Simulation summary

* RuRh$_3$In$_4$ (Im$\bar{3}$m), pair: Rh Ru: PET-MAD scaled to r2SCAN+rVV10, in a cluster expansion on structures that the potential relaxed and DFT didn't order–disorder temperature T$_{OD}$ from a cluster expansion fitted to ML-potential energies and scaled to DFT 290 K, temperature of complete disorder from a cluster expansion fitted to a machine-learned potential and scaled to DFT 290 K, antisite defect fraction x$_{AS}$(1000 K) from a DFT-scaled MLFF cluster expansion 75 %, DFT-scaled ordering energy (ML potential cluster expansion) 8 meV atom⁻¹
* Ni$_2$SbAs (Pmmn), pair: As Sb: PET-OMATPES scaled to r2SCAN, in a cluster expansion on structures that the potential relaxed and DFT didn't order–disorder temperature T$_{OD}$ from a cluster expansion fitted to ML-potential energies and scaled to DFT 410 K, temperature of complete disorder from a cluster expansion fitted to a machine-learned potential and scaled to DFT 420 K, antisite defect fraction x$_{AS}$(1000 K) from a DFT-scaled MLFF cluster expansion 50 %, DFT-scaled ordering energy (ML potential cluster expansion) 14 meV atom⁻¹
* CuIn$_2$PS$_2$ (I$\bar{4}$m2), pair: Cu In: PET-MAD scaled to r2SCAN, in a cluster expansion on structures that the potential relaxed and DFT didn't order–disorder temperature T$_{OD}$ from a cluster expansion fitted to ML-potential energies and scaled to DFT 1530 K, antisite defect fraction x$_{AS}$(1000 K) from a DFT-scaled MLFF cluster expansion 17.2 %, DFT-scaled ordering energy (ML potential cluster expansion) 69 meV atom⁻¹